DFT results

formula	symmetry	system	method	remark	result
one hafnium atom on an unsupported, defect-free monolayer of 1T-ZrS₂	-	-	HSE06+rVV10 on r2SCAN+rVV10 geometries	the same calculation in r2SCAN+rVV10 missed its lab check; may not be converged	E_b at the lowest-energy site, relative to the free atom (positive = bound) 5.39 eV; energy at the penetration transition state, referenced to the free atom -3.18 eV
one B atom on free-standing monolayer h-BN with a single B vacancy	-	-	RPBE-D3(0) on r2SCAN+rVV10 geometries	barely checked against measurements	E_b (most stable site, vs. free atom, positive when bound) 15.66 eV; energy relative to an adatom on the pristine sheet (at its deepest site) -15.09 eV
single K adatom on a free-standing pristine 1H-MoS₂ monolayer	-	-	r2SCAN+rVV10	this method missed its lab check	E_b at the lowest-energy site, relative to the free atom (positive = bound) 1.94 eV; energy at the penetration transition state, referenced to the free atom 8.80 eV; energy of the K atom at its global minimum site, bulk K as reference -1.02 eV; energy relative to bulk K at the transition state for passing through 9.72 eV
Al adatom on suspended single-layer 1H-MoS₂ with a single Re_Mo substitution	-	-	r2SCAN+rVV10	this method missed its lab check	E_b at the lowest-energy site, relative to the free atom (positive = bound) 1.85 eV; energy at the penetration transition state, referenced to the free atom 0.82 eV; energy of the Al atom at its global minimum site, bulk Al as reference 1.89 eV; energy relative to bulk Al at the transition state for passing through 4.55 eV; most favorable site energy, adatom on the perfect sheet as reference -0.27 eV; transition-state energy for passing through the sheet, relative to an adatom on the pristine sheet 2.39 eV
single Sc atom on freestanding monolayer h-BN with one B vacancy	-	-	r2SCAN+rVV10	this method missed its lab check	E_b at the lowest-energy site, relative to the free atom (positive = bound) 11.73 eV; energy at the penetration transition state, referenced to the free atom -9.59 eV; energy of the Sc atom at its global minimum site, bulk Sc as reference -7.54 eV; energy relative to bulk Sc at the transition state for passing through -5.40 eV; most favorable site energy, adatom on the perfect sheet as reference -11.08 eV; transition-state energy for passing through the sheet, relative to an adatom on the pristine sheet -8.94 eV
Na/GaSe monolayer with one upper-face Se monovacancy (one Na atom, no substrate)	-	-	r2SCAN+rVV10	this method missed its lab check	E_b at the lowest-energy site, relative to the free atom (positive = bound) 1.87 eV; energy at the penetration transition state, referenced to the free atom 1.14 eV; energy of the Na atom at its global minimum site, bulk Na as reference -0.74 eV; energy relative to bulk Na at the transition state for passing through 2.27 eV; most favorable site energy, adatom on the perfect sheet as reference -1.18 eV; transition-state energy for passing through the sheet, relative to an adatom on the pristine sheet 1.83 eV
one Cu atom on free-standing graphene with a six-atom hole (one ring) whose 6 rim atoms are replaced by O	-	-	rev-vdW-DF2 on r2SCAN+rVV10 geometries	the same calculation in r2SCAN+rVV10 missed its lab check	E_b at the lowest-energy site, relative to the free atom (positive = bound) 0.43 eV; energy at the penetration transition state, referenced to the free atom -0.07 eV; most favorable site energy, adatom on the perfect sheet as reference -0.04 eV; transition-state energy for passing through the sheet, relative to an adatom on the pristine sheet 0.31 eV
Ir	Fm-3m	Cu-C pair (Cu on Ir's site and interstitial C), 108-site supercell, 2.04 Å apart, sharing 4 host neighbours, C beside 5 Ir	PBEsol on rescaled r2SCAN geometries	not checked against measurements	binding energy (positive for attraction) 0.389 eV
one Au atom on free-standing monolayer h-BN with a four-atom hole (one B and its three neighbours)	-	-	RPBE on r2SCAN+rVV10 geometries	the same calculation in r2SCAN+rVV10 missed its lab check	E_b at the lowest-energy site, relative to the free atom (positive = bound) 1.07 eV; energy at the penetration transition state, referenced to the free atom -0.68 eV; most favorable site energy, adatom on the perfect sheet as reference -1.26 eV; transition-state energy for passing through the sheet, relative to an adatom on the pristine sheet -0.87 eV
lone tantalum atom on a free-standing one-layer 1T-ZrS₂ membrane with one missing S atom in the top face	-	-	r2SCAN+rVV10	this method missed its lab check; a lower state that displaces an atom of the sheet isn't counted	E_b at the lowest-energy site, relative to the free atom (positive = bound) 6.30 eV; energy of the Ta atom at its global minimum site, bulk Ta as reference 2.01 eV; most favorable site energy, adatom on the perfect sheet as reference -0.51 eV
isolated Ni atom on substrate-free 1T-PtS₂ single layer with a cross-layer S vacancy pair on nearest-neighbour top and bottom sites	-	-	rev-vdW-DF2 on r2SCAN+rVV10 geometries	the same calculation in r2SCAN+rVV10 missed its lab check; the empty opening is metastable	E_b at the lowest-energy site, relative to the free atom (positive = bound) 4.52 eV; energy at the penetration transition state, referenced to the free atom -3.30 eV; most favorable site energy, adatom on the perfect sheet as reference -1.35 eV; transition-state energy for passing through the sheet, relative to an adatom on the pristine sheet -0.13 eV
one Ti atom on free-standing monolayer 1H-MoS2 with two neighbouring S vacancies in the upper face	-	-	RPBE on r2SCAN+rVV10 geometries	the same calculation in r2SCAN+rVV10 missed its lab check	E_b at the lowest-energy site, relative to the free atom (positive = bound) 5.05 eV; energy at the penetration transition state, referenced to the free atom -1.75 eV; most favorable site energy, adatom on the perfect sheet as reference -2.97 eV; transition-state energy for passing through the sheet, relative to an adatom on the pristine sheet 0.33 eV
single Cr adatom on suspended graphene containing a H-passivated divacancy, one H on each of its 4 edge atoms	-	-	r2SCAN+rVV10	this method missed its lab check; a lower state that displaces an atom of the sheet isn't counted	E_b at the lowest-energy site, relative to the free atom (positive = bound) 0.78 eV; energy of the Cr atom at its global minimum site, bulk Cr as reference 2.97 eV; most favorable site energy, adatom on the perfect sheet as reference -0.36 eV
single Ta adatom on a free-standing pristine 1H-MoTe₂ monolayer	-	-	rev-vdW-DF2 on r2SCAN+rVV10 geometries	the same calculation in r2SCAN+rVV10 missed its lab check	E_b at the lowest-energy site, relative to the free atom (positive = bound) 6.23 eV
lone zinc adatom on suspended monolayer 1H-MoS₂ with one Mo vacancy and its entire first S coordination shell of six atoms also vacant	-	-	RPBE on r2SCAN+rVV10 geometries	the same calculation in r2SCAN+rVV10 missed its lab check; the empty opening is metastable	E_b at the lowest-energy site, relative to the free atom (positive = bound) 3.12 eV; most favorable site energy, adatom on the perfect sheet as reference -3.27 eV
one Ti atom on free-standing pristine graphene, at 6% biaxial tension	-	-	RPBE on r2SCAN+rVV10 geometries	the same calculation in r2SCAN+rVV10 missed its lab check	E_b at the lowest-energy site, relative to the free atom (positive = bound) 1.88 eV; energy at the penetration transition state, referenced to the free atom 2.68 eV